Computed values

[r2SCAN with HSE06 band edges] interface between WRh3 and SiGe(110) (remark: this method failed its lab check): n-type Schottky barrier = 0.63 eV, p-type Schottky barrier = 0.40 eV
[r2SCAN with HSE06 band edges] AuZn on Ga2AsP(110) (remark: this method failed its lab check): n-type Schottky barrier = 1.27 eV, p-type Schottky barrier = 0.54 eV
[r2SCAN+rVV10 with HSE06 band edges] Fm-3m Ag(100) on 4H SiC(10-10) (remark: this method failed a lab check: a barrier's change between two metals on one substrate): n-type Schottky barrier = 1.91 eV, p-type Schottky barrier = 1.23 eV
[r2SCAN+rVV10 with HSE06 band edges] P63/mmc Ta2GaC(0001) on Pm-3m PbTiO3(100) (remark: this method failed a lab check: a barrier's change between two metals on one substrate): n-type Schottky barrier = 0.06 eV, p-type Schottky barrier = 2.65 eV
[r2SCAN+rVV10 with HSE06 band edges] ScSb(100) (Fm-3m)/Er2O2Se(01-11) (P-3m1) (remark: this method failed a lab check: a barrier's change between two metals on one substrate; 4f levels left out): n-type Schottky barrier = 1.47 eV, p-type Schottky barrier = 1.50 eV
[r2SCAN+rVV10 with HSE06 band edges] Hf(0001) on a fluorite-type ThO2(111) substrate: n-type Schottky barrier = 1.36 eV
[r2SCAN+rVV10 with HSE06 band edges] I4/m Ta4N5(100) on P-4m2 InGaSb2(001) [zincblende (100)] (remark: this method failed a lab check: a barrier's change between two metals on one substrate): n-type Schottky barrier = -0.04 eV, p-type Schottky barrier = 0.15 eV
[r2SCAN with HSE06 band edges] α-FeSi2 on Si(110), with segregated H (remark: this method failed its lab check): n-type Schottky barrier = 0.44 eV, p-type Schottky barrier = 0.68 eV
[r2SCAN+rVV10 with HSE06 band edges] CuZn(110) on B2O3(01−11) (trigonal boria structure): n-type Schottky barrier = 3.00 eV
[r2SCAN with HSE06 band edges] interface between ZrVSi and AlGaN2(000-1) (remark: this method failed its lab check): n-type Schottky barrier = 1.66 eV, p-type Schottky barrier = 2.52 eV
[r2SCAN with HSE06 band edges] interface between ZrRu and AlGaN2(000-1) (remark: this method failed its lab check): n-type Schottky barrier = 1.93 eV, p-type Schottky barrier = 2.26 eV
[r2SCAN with HSE06 band edges] interface between Ru2B3 and In2AsP(001) (remark: this method failed its lab check): n-type Schottky barrier = 0.11 eV, p-type Schottky barrier = 0.65 eV
[r2SCAN with hybrid band edges] amorphous CaO on GaSb (remark: a learned potential made the glass; this method failed its lab check): conduction band offset (barrier for electrons) = 1.377 eV, valence band offset (barrier for holes) = 2.875 eV
[r2SCAN with HSE06 band edges] TiCu2Al on 4H-SiC(0001) (remark: this method failed its lab check): n-type Schottky barrier = 1.29 eV, p-type Schottky barrier = 1.85 eV
[r2SCAN+rVV10 with HSE06 band edges] Co(0001) on In2O3(01−12) (corundum structure): n-type Schottky barrier = -0.35 eV
[r2SCAN+rVV10 with HSE06 band edges] 1L-ZrS2 on a Cd(0001) electrode (remark: this method failed a lab check: a barrier's change between two contacts, against spectra): n-type Schottky barrier = 0.281 eV, p-type Schottky barrier = 1.705 eV
[r2SCAN+rVV10 with HSE06 band edges] Mo2GaC(0001) (P63/mmc)/Bi2In4S9(001) (P21/m) (remark: this method failed a lab check: a barrier's change between two metals on one substrate): n-type Schottky barrier = -0.05 eV, p-type Schottky barrier = 2.35 eV
[r2SCAN+rVV10 with HSE06 band edges] PrMg2(100) (Fd-3m)/Si3Ge(110) (P-4m2) [diamond structure (100)] (remark: this method failed a lab check: a barrier's change between two metals on one substrate; 4f levels left out): n-type Schottky barrier = 0.42 eV, p-type Schottky barrier = 0.41 eV
[r2SCAN+rVV10 with HSE06 band edges] TmMg(100) (Pm-3m)/NdB3O6(10-1) (C2/c) (remark: this method failed a lab check: a barrier's change between two metals on one substrate; 4f levels left out): n-type Schottky barrier = 2.23 eV, p-type Schottky barrier = 5.22 eV
[r2SCAN with HSE06 band edges] interface between YPt3 and BeTe(001) (remark: this method failed its lab check): n-type Schottky barrier = 1.58 eV, p-type Schottky barrier = 0.82 eV
[r2SCAN with HSE06 band edges] interface between Cr and 4H-SiC(000-1) (remark: this method failed its lab check): n-type Schottky barrier = 1.25 eV, p-type Schottky barrier = 1.89 eV; vs expt.: Cr on SiC: Schottky barrier for electrons = 1.2 eV (300 K, n-type, highest reported value)
[r2SCAN+rVV10 with HSE06 band edges] LaMg(111) (Pm-3m)/Zr3GeO8(101) (I-42m) (remark: this method failed a lab check: a barrier's change between two metals on one substrate): n-type Schottky barrier = 0.91 eV, p-type Schottky barrier = 4.81 eV
[r2SCAN+rVV10 with HSE06 band edges] P63/mmc AlTi4N3(0001) on F-43m AlP(111)A (remark: this method failed a lab check: a barrier's change between two metals on one substrate): n-type Schottky barrier = 0.68 eV, p-type Schottky barrier = 1.59 eV
[r2SCAN+rVV10 with HSE06 band edges] Li(110) (Im-3m)/Lu2O3(110) (Ia-3) (remark: this method failed a lab check: a barrier's change between two metals on one substrate): n-type Schottky barrier = 0.86 eV, p-type Schottky barrier = 4.86 eV
[r2SCAN with HSE06 band edges] interface between CuAl2 and InAs(100) (remark: this method failed its lab check): n-type Schottky barrier = -0.69 eV, p-type Schottky barrier = 0.93 eV
[r2SCAN with HSE06 band edges] interface between MgY and diamond(100) (remark: this method failed its lab check): n-type Schottky barrier = 4.51 eV, p-type Schottky barrier = 0.79 eV
[r2SCAN+rVV10 with HSE06 band edges] Tc(0001) (P63/mmc)/InSe(0001) (P-6m2) (remark: this method failed a lab check: a barrier's change between two metals on one substrate): n-type Schottky barrier = -0.08 eV, p-type Schottky barrier = 1.18 eV
[r2SCAN with HSE06 band edges] interface between Sc5Si3 and Ge(110): n-type Schottky barrier = 0.43 eV, p-type Schottky barrier = 0.22 eV
[r2SCAN+rVV10 with HSE06 band edges] ScS(100) (Fm-3m)/ZnIn2Se4(100) (I-4) (remark: this method failed a lab check: a barrier's change between two metals on one substrate): n-type Schottky barrier = 0.16 eV, p-type Schottky barrier = 1.65 eV
[r2SCAN with HSE06 band edges] TiRu on GaP(001) (remark: this method failed its lab check): n-type Schottky barrier = 0.96 eV, p-type Schottky barrier = 1.28 eV
[r2SCAN with HSE06 band edges] interface between Cd and CdTe(001) (remark: this method failed a lab check: a barrier's change between two contacts on one III–V crystal; this method failed a lab check: a barrier's change between two nitrides or other such compounds on Si or Ge): n-type Schottky barrier = 0.18 eV, p-type Schottky barrier = 1.06 eV; vs expt.: Cd on CdTe: Schottky barrier for holes = 1.18 eV
[r2SCAN with HSE06 band edges] YAs on Ge(111) (remark: this method failed its lab check): n-type Schottky barrier = 0.03 eV, p-type Schottky barrier = 0.63 eV